Computed values

## bare Cu(111) surface, HfCl4 adsorbed on a full inhibitor layer of FC6H4NH2 (bound by FC6H4NH2 → C6H5NF* + ½ H2; 5.4 per nm²), 1.48 nm² cell, gas at 10 Pa
transition-state theory on optB88-vdW//r2SCAN+rVV10 results
remark: not checked against measurements; with estimated vibrations
base-10 logarithm of the equilibrium fractional coverage of the intact adsorbate at 250 °C, without reactions: -7.9

## amorphous Ta2O5 with 4.7 OH per nm², carrying the product of Mo(cht)(CO)3 → Mo(cht)(CO)2* + CO, H2 adsorbed, 1.27 nm² cell
r2SCAN+rVV10 results
remark: not checked against measurements; one patch of a glass that a learned potential made; the slab has a lower form
energy of molecular adsorption, with negative values meaning bound: -0.14 eV

## clean tetragonal W₂N(001) with a β-Mo₂N-type structure, reaction Ru(tmm)(CO)3 → C7H5O3Ru* + H* (by C-H scission, on the surface's metal atoms; Ru(tmm)(CO)3 = tricarbonyl(trimethylenemethane)ruthenium), 1.46 nm² cell
rev-vdW-DF2//r2SCAN+rVV10 results
remark: not checked against measurements; its electronic state is in doubt; the slab has a lower form
reaction energy with the products still adsorbed and the surface annealed, referenced to the separated reactants: -4.51 eV

## bare Mo(110) surface, reaction ZnEt2 → C4H9Zn* + H* (by C-H scission; ZnEt2 = diethylzinc) at a full inhibitor layer of butanethiol (bound by BuSH → C4H9S* + ½ H2; 5.9 per nm²), 1.54 nm² cell, gas at 10 Pa
transition-state theory on optB88-vdW//r2SCAN+rVV10 results
remark: not checked against measurements; assumes that the H is carried off; from a constrained structure, not a true saddle; other bonds change too; the inhibitors move aside, over an unknown barrier; the top may be a constrained point on the way into the layer; with estimated vibrations
log10(r_net / s⁻¹) per site at 150 °C, competing reactions neglected: -23.0
log10(r_net / s⁻¹) per site at 250 °C, competing reactions neglected: -18.7
log10(r_net / s⁻¹) per site at 350 °C, competing reactions neglected: -15.7

## amorphous HfO₂ with 6.7×10¹⁴ OH/cm², reaction O-H* + HfCp(NMe2)3 → O-Hf(C5H5)(NMe2)2* + HNMe2 (HfCp(NMe2)3 = (cyclopentadienyl)tris(dimethylamido)hafnium) at a full inhibitor layer of 1-hexyne (bound by BuCCH + OH* → C6H9* + H2O; 5.0 per nm²), 1.19 nm² cell, gas at 10 Pa
transition-state theory on ωB97M-V//r2SCAN+rVV10 results
remark: not checked against measurements; from a constrained structure, not a true saddle; one patch of a glass that a learned potential made; with estimated vibrations
activation energy of the reaction from the adsorbed state, from the local Arrhenius slope at 250 °C: 7.64 eV
log10(k/s⁻¹) from the adsorbed state at 250 °C: -65.5
log10 γ (γ = reaction probability per collision) at 250 °C: -76.5

## wurtzite CoO(0001) with 5.7 bridging OH per nm² (a model of cobalt's native oxide), reaction Ru(cymene)(chd) → C16H21Ru* + H* (by C-H scission, and then H2O leaves to the gas, taking the surface's OH with it; Ru(cymene)(chd) = (1,3-cyclohexadiene)(p-cymene)ruthenium), 1.40 nm² cell
rev-vdW-DF2//r2SCAN+rVV10 results
remark: r2SCAN+rVV10 missed its lab check on barriers; a lower path may exist; this method nearly closes the oxide's gap
energy barrier with respect to the adsorbed state: 1.23 eV
E_TS − E(separated reactants): 0.27 eV

## hydroxylated hexagonal La2O3(0001), with 10.0 OH per nm², HfCl4 adsorbed on a full inhibitor layer of butanethiol (bound by BuSH + OH* → C4H9S* + H2O; 5.8 per nm²), less one molecule per cell,, 1.20 nm² cell, gas at 10 Pa
transition-state theory on HSE06-D3(BJ)//r2SCAN+rVV10 results
remark: not checked against measurements; the slab has a lower form; the surface has many forms, and lower ones may exist; with estimated vibrations
base-10 logarithm of the equilibrium fractional coverage of the intact adsorbate at 250 °C, without reactions: -7.1

## a-Si₃N₄ with 4.3 NH₂/nm² and 4.3 NH/nm², MoO2Cl2 adsorbed on a full inhibitor layer of octylphosphonic acid (bound by OctPO3H2 + NH2* → PC8H18O3* + NH3; 4.3 per nm²), 1.16 nm² cell
r2SCAN+rVV10 results
remark: not checked against measurements; one patch of a glass that a learned potential made; the slab has a lower form
energy of molecular adsorption, with negative values meaning bound: -0.39 eV

## bare TiN(100), reaction Ru(tmm)(CO)3 → Ru(tmm)(CO)2* + CO* (Ru(tmm)(CO)3 = tricarbonyl(trimethylenemethane)ruthenium) at a full inhibitor layer of butylsilane (bound by SiH3(nBu) → SiC4H11* + ½ H2; 5.6 per nm²), 1.78 nm² cell, gas at 10 Pa
transition-state theory on optB88-vdW//r2SCAN+rVV10 results
remark: not checked against measurements; from a constrained structure, not a true saddle; with estimated vibrations
log10 γ (γ = reaction probability per collision) at 250 °C: -59.2

## SiO₂(101) (α-cristobalite, 4.9 single SiOH/nm²), reaction O-H* + HfCl4 → O-HfCl3* + HCl at a full inhibitor layer of (dimethylamino)trimethylsilane (bound by SiMe3(NMe2) + H* → SiC3H9* + C2H7N; 2.5 per nm²), 1.63 nm² cell
r2SCAN+rVV10 results
remark: not checked against measurements; from a constrained structure, not a true saddle; the true top may be higher
E_TS − E(separated reactants): 0.29 eV
ΔE_TS, inhibited minus uninhibited surface, each at its best site: 1.09 eV

## bare W(110) surface, reaction Hf(NMe2)4 → C8H23HfN4* + H* (by C-H scission; Hf(NMe2)4 = tetrakis(dimethylamido)hafnium) at a full inhibitor layer of benzoic acid (bound by PhCOOH → C7H5O2* + ½ H2; 2.0 per nm²), 1.48 nm² cell, gas at 10 Pa
transition-state theory on optB88-vdW//r2SCAN+rVV10 results
remark: not checked against measurements; assumes that the H is carried off; with estimated vibrations
log10(r_net / s⁻¹) per site at 150 °C, competing reactions neglected: -3.0
log10(r_net / s⁻¹) per site at 250 °C, competing reactions neglected: -3.7
log10(r_net / s⁻¹) per site at 350 °C, competing reactions neglected: -4.2

## silicon (100)-(2×1) surface in which every dimer carries one NH₂ group and one hydrogen atom (NH₂ always on the same side of the row), bis(cyclopentadienyl)ruthenium adsorbed, 1.18 nm² cell
r2SCAN+rVV10 results
change in surface dipole moment per simulation cell upon adsorption (positive when its positive end faces outward): 0.33 e Å
vibrational zero-point term in the adsorption energy: 0.03 eV
harmonic adsorption entropy at 250 °C and 1 bar: -163 J/(mol K)

## bare Ru(0001), reaction [C4H9S]* + HfCpCl3 → Cl* + [C4H9S]Hf(C5H5)Cl2 (HfCpCl3 = trichloro(cyclopentadienyl)hafnium) at a full inhibitor layer of butanethiol (bound by BuSH → C4H9S* + ½ H2; 5.7 per nm²), less one molecule per cell,, 1.57 nm² cell, gas at 10 Pa
transition-state theory on optB88-vdW//r2SCAN+rVV10 results
remark: not checked against measurements; from a constrained structure, not a true saddle; with estimated vibrations
log10(r_net / s⁻¹) per site at 150 °C, competing reactions neglected: -14.1
log10(r_net / s⁻¹) per site at 250 °C, competing reactions neglected: -11.8
log10(r_net / s⁻¹) per site at 350 °C, competing reactions neglected: -10.3

## AlN(0001), with NH2 on three in four of the top Al atoms and NH3 on the rest, carrying the product of Mo(MeCp)(CO)2(NO) → Mo(MeCp)(CO)(NO)* + CO, reaction Mo(MeCp)(CO)(NO)* + H2 → MoH(CO)(NO)* + MeCpH, 1.00 nm² cell
r2SCAN+rVV10 results
remark: not checked against measurements; other bonds change too; the polar slab has an unscreened field; the reference surface relaxed to a lower form
adsorbed-product state energy with respect to the isolated reactants: 0.99 eV
desorption energy of the gaseous by-product: 0.76 eV

## hydroxylated m-ZrO₂(1̄11) surface (4.5 bridging OH/nm²), reaction O-H* + MoO2(acac)2 → O-MoO2(acac)* + Hacac (MoO2(acac)2 = bis(acetylacetonato)dioxomolybdenum), 1.33 nm² cell
HSE06-D3(BJ)//r2SCAN+rVV10 results
remark: not checked against measurements
adsorbed-product state energy with respect to the isolated reactants: -3.07 eV
reaction energy including product desorption, relative to the separated reactants: -2.20 eV
desorption energy of the gaseous by-product: 0.87 eV

## amorphous Al₂O₃ with 7.2×10¹⁴ OH/cm², H2O adsorbed on a full inhibitor layer of butylphosphonic acid (bound by BuPO3H2 + OH* → PC4H10O3* + H2O; 5.4 per nm²), 1.11 nm² cell, gas at 10 Pa
transition-state theory on optB88-vdW//r2SCAN+rVV10 results
remark: r2SCAN+rVV10 missed its lab check on layers' densities and losses; one patch of a glass that a learned potential made; the reference surface relaxed to a lower form; the slab has a lower form
base-10 logarithm of the equilibrium fractional coverage of the intact adsorbate at 250 °C, without reactions: -8.7